According to DFT (PBEsol), KN₂NaO₄ (No. 2) has a total magnetic moment per atom of 0.00 μ_B/atom. At the DFT (r2SCAN) level, KTaSiO5 (Cm) shows a total magnetic moment per atom of 0.00 μ_B/atom. At the DFT (r2SCAN) level, IrP₄Pt₃Sr₄ (No. 146) shows a total magnetic moment per atom of 0.00 μ_B/atom. According to r2SCAN+rVV10, F₂OTi (No. 9) has a total magnetic moment per atom of 0.00 μ_B/atom. According to DFT (r2SCAN), Be₂RaS₃ (No. 63) has a total magnetic moment per atom of 0.00 μ_B/atom. At the r2SCAN+rVV10 level, CCuLiO₃ (No. 63) shows a total magnetic moment per atom of 0.00 μ_B/atom. According to r2SCAN+rVV10, Cl₂LiSSb (No. 63) has a total magnetic moment per atom of 0.00 μ_B/atom. At the r2SCAN+rVV10 level, B₃KO₅ (No. 5) shows a total magnetic moment per atom of 0.00 μ_B/atom.